r2SCAN+U+rVV10 predicts that a (110) slab of double perovskite barium nickel tungstate has an E_surf of 1.3 J m-2.
r2SCAN meta-GGA predicts that hexagonal CuNTi₂ [P6₃/mmc, hexagonal] has a formation energy of -1.0 eV/atom.
r2SCAN+rVV10 gives tetragonal Ag₄Sn [I4/m, tetragonal] an average volume per atom of 18 Å³ per atom.
r2SCAN meta-GGA gives the (011) surface of Ti3N2 [Immm] a vacuum work function of 3.5 eV.
DFT (PBEsol) predicts that a (321) slab of cubic SbTi₆Zn [Pm-3, cubic] has an E_surf of 2.0 J m-2.
r2SCAN meta-GGA gives monoclinic Co₄NiZr₅ [C2/m, monoclinic] an average volume per atom of 16 Å³ per atom.
r2SCAN meta-GGA predicts that a neutral Mg vacancy in Mg2In2Te5 [C2] has a net moment change per monovacancy (ΔM_vac) of 0.00 μ_B.
r2SCAN+U gives monoclinic Mg₄Mo₂O₉ [C2/c, monoclinic] a shear elastic modulus of 72 GPa and a tensile modulus of 188 GPa.
r2SCAN meta-GGA predicts that a (110) slab of orthorhombic Ba₂Lu₂O₅ [Ima2, orthorhombic] has an E_surf of 1.1 J m-2.
HSE06 hybrid DFT gives tetragonal cadmium diarsenide [I4₁22, tetragonal] a calculated band-gap energy of 0.9 eV. As measured, it has a band gap of 1.0 eV (298 K).
r2SCAN meta-GGA predicts that monoclinic Mo₂P₃ [C2/m, monoclinic] has a bulk modulus B0 of 123 GPa.
r2SCAN+U predicts that Ca2CrSbO6 [P21/c] has a formation energy of -2.6 eV/atom.